First-principles data

clean Si-Co-Si trilayer-terminated CoSi₂(111), O atom (bonded to Ru, and to Si of the surface; one of 4 alike) of intact adsorbed RuO4, adsorbate coverage of 0.91 per nm²; RPBE ΔSCF on r2SCAN+rVV10 geometries (remark: its lab check passed, but had no case like this; partly dissociated, with a bond stretched by over 18%; may be in another magnetic state; at best metastable, as a reacted form is lower; a bond of the surface opens); O 1s BE (vs. E_F, one-point calibration to experiment): 529.10 eV
RuSi (ruthenium monosilicide) (space group Pm3̄m, no. 221), V_Si–Br complex, Br adjacent to 8 Ru and 6 Si; r2SCAN; Bader charge on Br: -0.28 e; bromine atomic volume V from Bader partitioning: 14.2 Å3
amorphous SiO₂ with a surface OH density of 4.1 nm⁻², band of the symmetric Si-Cl stretch of Cl bonded to Si (one mode per cell) at the reacting site after the step O-H* + SiHCl3 → O-SiHCl2* + HCl, slab model with a cell area of 1.5 nm²; r2SCAN+rVV10 (remark: not checked against measurements; one small patch, and a learned potential made the glass; the product may have lower forms; less sure, as it couples to atoms that were held); out-of-plane IR intensity per cell: 0.1 km/mol
reconstructed fluorinated monoclinic HfO₂(1̄11) surface bearing F, after adsorption of 1.5 HF/nm², in-plane supercell area: 1.31 nm2; r2SCAN+rVV10 (remark: a rebuilt layer, which a real surface needn't reach); q_F from Bader charge analysis, averaged over added F with 2 Hf in the first coordination shell: -0.76 e; mean F-Hf bond distance for added F coordinated to 2 Hf: 2.062 angstrom
cubic Y2O3 (space group Ia-3), Al on Y's site next to Al on Y's site, charge +1, spin 1/2, on the Y site with 6 O at a mean 2.28 Å and the Y site with 6 O at a mean 2.28 Å, about C1 symmetry, nucleus: Al with 5 O at 1.85 to 1.97 Å, part of the defect, 1.97 Å from the atom with the most spin; HSE06 (remark: a lower, rearranged state exists); aluminum-27 nuclear quadrupole coupling eQV_zz/h: 3.19 MHz; asymmetry of the EFG tensor: 0.68; Voronoi spin population of the atom: -0.010 electrons; local s-channel spin population (PAW-sphere projection): -0.003 electrons; p contribution to the site's PAW-sphere spin magnetisation: -0.005 electrons; d-projected spin magnetization within the atom's PAW sphere: -0.002 electrons
the gas-phase ligand exchange Hf(N(CH3)2)4 + SiH2I2 → Hf(N(CH3)2)3I + SiH2IN(CH3)2; ωB97M-V//ωB97X-D3(BJ); Eckart transmission coefficient for the highest-energy transition state at 100 °C: 1; Eckart transmission coefficient for the highest-energy transition state at 200 °C: 1; Eckart transmission coefficient for the highest-energy transition state at 300 °C: 1; Eckart transmission coefficient for the highest-energy transition state at 400 °C: 1
Si(001)-(2×1):H surface, apart from the reacting sites, reaction SiCl3* + H* → SiCl2* + HCl(g) (elimination from an adsorbed fragment; the group's Cl leaves with the other site's H) at neighbouring atoms of two dimers in one row (Si-SiCl3 and Si-H), 2.36 nm² simulation cell; RPBE//r2SCAN+rVV10 (remark: not checked against measurements; a lower path may exist; the path ends above the lowest product, and the step's own rise may be far lower; the path's product lies well above the lowest); max(E_j − E_i) over all states i and later states j of the reaction path, including the desorbed state: 3.08 eV
Si₀.₅Ge₀.₅(001)/SiO₂ interface with Si₀.₅Ge₀.₅ pseudomorphically strained to Si, Si dangling bond (backed by two Si and one Ge, a centre of the Pb family) near the interface, 0.9 Å into the Si0.5Ge0.5 from interface 1, total charge 0, reaction: Si-H + H2O → Si-OH + H2; r2SCAN (remark: one path at one site in one model; the reactants have a lower arrangement; not checked against measurements); reactant-state energy measured from the neutral passivated site and a gas-phase H₂O molecule at infinite separation: -0.02 eV
gaseous CoCl2(PH3), name: dichloro(phosphine)cobalt; G0W0@ωB97X-D3(BJ)//ωB97X-D3(BJ) (remark: not checked against measurements); negative of the energy of occupied level 1 relative to vacuum, counted from the highest, degenerate levels grouped: 10.0 eV; negative of the energy of occupied level 2 relative to vacuum, counted from the highest, degenerate levels grouped: 10.0 eV; negative of the energy of occupied level 3 relative to vacuum, counted from the highest, degenerate levels grouped: 10.6 eV; negative of the energy of occupied level 4 relative to vacuum, counted from the highest, degenerate levels grouped: 10.6 eV; negative of the energy of occupied level 5 relative to vacuum, counted from the highest, degenerate levels grouped: 10.7 eV; negative of the energy of occupied level 6 relative to vacuum, counted from the highest, degenerate levels grouped: 11.1 eV
zincblende gallium arsenide (space group F4̄3m, no. 216), Ptᵢ, zero net charge; HSE06 (remark: rough, as an atom is too loosely held to be harmonic); stretching force constant between platinum and each of its 3 nearest gallium atoms: 4.8 eV/Å²; stretching force constant between platinum and each of its 3 nearest arsenic atoms: 4.6 eV/Å²
O vacancy with 2 added F atoms near the monoclinic HfO₂(001)/amorphous SiO₂ interface, 0.7 Å from interface 1, on the monoclinic HfO₂ side; HSE06 (remark: one site in one model; includes a wider rearrangement of the stack; involves a charge at which the stack's own anions bond to each other; this method missed its lab check); Fermi level above the monoclinic HfO₂ VBM at which charge states +2 and 0 have equal formation energy: 1.22 eV
first intermediate in the aqueous cleavage of the Si-O bond of SiF3-OSn(OH)3 (a cluster model of a silicate of Sn) by water (helped by H3PO4), 3 further explicit waters, etchant at 1 mol/L, associative path; at this point: adduct; B3LYP-D4/C-PCM; distance between the central Si and the leaving O: 1.604 angstrom
a-GaZnO (Ga:Zn = 1:1), O atom (bonded to 2 Ga and 1 Zn; 3.31 Å from the defect) at an O vacancy holding one H (charge +1; as H on metal; the missing O was bonded to 2 Ga and 2 Zn; nearest metals Ga at 1.8 Å, Ga at 2.1 Å, Zn at 2.4 Å, Zn at 2.4 Å and Zn at 3.5 Å); HSE06 on r2SCAN geometries (remark: such values missed their lab check; a learned potential made the glass); C_Q(¹⁷O): 5.57 MHz
coherent, periodic (110) multilayer of perovskite-phase CaTiO₃ and CaHfO₃, 1:1 cation layers per repeat, no external stress; LDA (remark: not checked against measurements); formation energy relative to 0.5 perovskite CaTiO₃ + 0.5 perovskite CaHfO₃: 89.4 meV per formula unit
the transition state of the gas-phase protolysis Ru(Me-amd)2(CO)2 + CH3CH(CH3)OH → Ru(CH3CH(CH3)O)(Me-amd)(CO)2 + HMe-amd, singlet path; HMe-amd: N,N'-dimethylacetamidine, Me-amd: N,N'-dimethylacetamidinate; ωB97X-D3(BJ); imaginary frequency magnitude: 109 1/cm; sum of Hirshfeld atomic charges Σq over the fragment from reactant 1: 0.06 e
NH₂(a) → NH(a) + H(a) on RuAl(110)-Al/Ru; rev-vdW-DF2 (remark: not checked against measurements); energy of reaction with all species adsorbed separately: -0.58 eV
amorphous In-Zn oxide (In:Zn = 1:3), O atom (neighbours Zn at 1.97 Å (which has 4 O), Zn at 2.00 Å (4 O), Zn at 2.03 Å (4 O), Zn at 2.15 Å (4 O); 2.53 Å from the defect) at an O vacancy (charge +2; the missing O was bonded to 4 Zn; nearest metals Zn at 2.2 Å, Zn at 2.4 Å, Zn at 2.5 Å, Zn at 2.8 Å and Zn at 3.5 Å); r2SCAN with half a core hole (remark: such values missed their lab check; a learned potential made the glass); O K-edge NEXAFS onset shift referenced to the same atom without the defect: 0.14 eV; shift of the intensity-weighted mean energy of the O K-edge absorption vs. the same atom with the defect absent: -0.07 eV
InGaZnO₄ (IGZO) (space group P2/m, no. 10), N_O–W_In complex, Ga and Zn ordered in rows, charge +1, spin 1/2, on the In site with 6 O at a mean 2.19 Å and the O site with 1 Ga and 3 In at a mean 2.15 Å, about Cs symmetry, nucleus: Ga with 4 O at 1.88 to 2.08 Å and 1 N at 2.04 Å, 3.48 Å from the atom with the most spin; r2SCAN on HSE06 geometries (remark: sensitive to the k-mesh); e²qQ/h for ⁶⁹Ga: 8.94 MHz; Voronoi spin population of the atom: -0.001 electrons
w-aluminum nitride, Be_Al–Zr_Al complex, charge +1, spin 1/2, about C1 symmetry, nucleus: Zr with 5 N at 2.02 to 2.90 Å, part of the defect, 3.79 Å from the atom with the most spin; r2SCAN on HSE06 geometries (remark: the sign means little, as η is near 1); ⁹¹Zr quadrupole coupling constant C_Q: 16.6 MHz
reaction NiH(tmeda)Cl* → Ni(tmeda)Cl* + H* on Al-terminated NiAl(100), tmeda: tetramethylethylenediamine; rev-vdW-DF2; d_TS(Ni-H), breaking bond: 2.93 angstrom; ν‡ (magnitude of the imaginary frequency, fixed slab): 443 1/cm; total net Bader charge of the adsorbed species in the TS geometry: -2.52 e; ZPE correction to E_a,fwd: -0.07 eV
HF/H₃PO₄-driven Si-O bond-breaking step of Si(OH)₂-O within the strained SiO₂ model ring Si(OH)₂O(SiH₂O)₂, in water, reactants plus 3 explicit H2O, preformed etchant complex conc. 1 M, associative mechanism; ωB97M-V/C-PCM//B3LYP-D4 (remark: this method missed its lab check); ΔG‡(25 °C, largest rise from reactants or any earlier minimum): 60.6 kJ/mol; log10 of the reaction rate per bond in 1/s from the Eyring equation at 25 °C with the preassociated etchant complex at 1 M: 2.2
reaction Pt(PF₃)* → Pt* + PF₃* on Si-terminated PtSi(011) (axes b < a < c) precovered with 10.1 Si per nm², periodic surface cell of 1.58 square nanometres; RPBE//rev-vdW-DF2 (remark: this method puts whole depositions too far uphill; the surface itself rearranges); energy of reaction with all species adsorbed separately: 0.82 eV
Ruddlesden-Popper Sr₅Ti₄O₁₃ with 1 Sr replaced by Ca per 2 formula units, P1 crystal, free of mechanical stress; r2SCAN+rVV10 (remark: not checked against measurements); ECN of Ca: 7.2; maximum displacement d_max of Ca from its ideal site: 0.17 angstrom; average bond length d_av of Ti: 1.950 angstrom; length of the shortest bond to any titanium atom: 1.902 angstrom; ECN of Ti: 6; maximum displacement d_max of Ti from its ideal site: 0.10 angstrom
Mo₂C (dimolybdenum carbide) (space group Pbcn, no. 60), V_C–O complex, O at a site neighboring 6 Mo; r2SCAN; smallest ħω of the three localized O modes in a rigid host lattice: 41 meV; intermediate ħω of the three localized O modes in a rigid host lattice: 49 meV; energy of the highest of the three local vibrational modes of O in a frozen host lattice: 53 meV
polar orthorhombic (Pca21) HfO2 with Ce on 6.25% of the cation sites, (001) film at +1% biaxial strain, one quasi-random Hf30Ce2O64 cell, uniform polarization reversal with oxygen crossing the cation planes, through Pbcm; r2SCAN+rVV10 (remark: this method missed its lab check; real films switch at far lower fields); E_c,int from the path's maximum slope, forward direction: 16.6 MV/cm; intrinsic E_c from the steepest slope of the path (backward): 16.6 MV/cm
β-gallium oxide, Ca_Ga, Ga site surrounded by 6 O atoms averaging 2.00 Å away, m_tot(q = 0) = 1 μB, m_tot(q = -1) = 0 μB; r2SCAN (remark: the host also self-traps holes; such energies were too low in their lab check); vertical valence-band-to-defect transition energy, initial charge 0: 0.58 eV
ZrN (100) surface, bare before adsorption, with 9.5 × 10¹⁴ F atoms/cm² adsorbed, removal of one surface atom as ZrF(g), in-plane supercell area: 0.84 nm2; rev-vdW-DF2//r2SCAN+rVV10 (remark: not checked against measurements; a rebuilt layer, which a real surface needn't reach; an upper bound); energy of removal at the most favourable site found, using surface ligands where any are needed: 8.19 eV
SiH₄(ad) → SiH₃(ad) + H(ad) on Ni/Si-terminated NiSi(111) precovered with PF₃ at 2.6 × 10¹⁴ cm⁻², periodic surface cell of 1.16 square nanometres; rev-vdW-DF2; d_TS(Si-H), breaking bond: 1.65 angstrom; ν‡ (magnitude of the imaginary frequency, fixed slab): 247 1/cm; total net Bader charge of the adsorbed species in the TS geometry: -0.12 e; ZPE correction to E_a,fwd: -0.06 eV
cleavage of the In–N bond by aqueous OH⁻ in the InCl₂(H₂O)-NH₂ cluster model of InN, 1 M etchant, +3 explicit H2O, hydrolytic cleavage; ωB97M-V/C-PCM//B3LYP-D4 (remark: this method missed its lab check; includes the metal's uptake of water; the metal may hold too few waters); relative Gibbs energy of the post-reaction complex (25 °C, separated reactants as zero): -44.2 kJ/mol
step in which adsorbed CH₃C(N)NCH₂O and adsorbed O react to give adsorbed CH₃C(N)NCHO and adsorbed OH on Cu(111); harmonic transition-state theory on r2SCAN+rVV10//rev-vdW-DF2 (remark: the same calculation in rev-vdW-DF2 missed its lab check on barriers); log10 k_fwd (s⁻¹ per site, unit coverages) at 200 °C: 3.1; log10 k_fwd (s⁻¹ per site, unit coverages) at 300 °C: 4.8; log10 k_fwd (s⁻¹ per site, unit coverages) at 400 °C: 6.1; log10 of the reverse reaction rate per site in s⁻¹ at unit coverages and 300 °C: -4.2
m-ZrO₂ (1̄11) slab in vacuum (P21/c, 6 cation layers), indium doping in the outermost cation plane, 2 In in place of Zr plus 1 O vacancy per 44 Å², bare surfaces; PBEsol on r2SCAN+rVV10 geometries (remark: the same calculation in r2SCAN+rVV10 missed its lab check); ΔE_seg(In) relative to the middle of the film, < 0 if favorable: -0.830 eV per In
initially clean Ir(100) after adsorption of 20.4 O atoms per nm², reaction O(g) → O(surface), in-plane supercell area: 1.18 nm2; rev-vdW-DF2//r2SCAN+rVV10 (remark: r2SCAN+rVV10 missed its lab check; a rebuilt layer, which a real surface needn't reach; r2SCAN+rVV10's magnetism here may be an artefact; this coverage is unstable against its neighbours, or a lower structure was missed); mean energy change of the reaction on going from zero to this coverage: -4.42 eV